Simulation summary

We ran TASK on monoclinic Ag2HgS2Se2Sn [C2] and found that its calculated E_g^dir − E_g (TASK) is 0.00 eV.
When monoclinic BaPd2S4 [P21/m] is calculated with TASK, the calculated E_g^dir − E_g (TASK) is 0.21 eV.
When C2H5N3S2 [P21] is calculated with TASK, the calculated E_g^dir − E_g (TASK) is 0.03 eV.
When defect chalcopyrite Al2HgS4 is calculated with TASK, the calculated E_g^dir − E_g (TASK) is 0.11 eV.
When trigonal Ca3N2 [P-3m1] is calculated with TASK, the calculated E_g^dir − E_g (TASK) is 0.36 eV.
When monoclinic Ca2Ge3O8 [C2/m] is calculated with TASK, the calculated E_g^dir − E_g (TASK) is 0.35 eV.
When tetragonal Cd2GeP4Sn [I-4] is calculated with TASK, the calculated E_g^dir − E_g (TASK) is 0.00 eV.
We ran TASK on GeSe2 [P42/nmc] and found that its calculated E_g^dir − E_g (TASK) is 0.17 eV.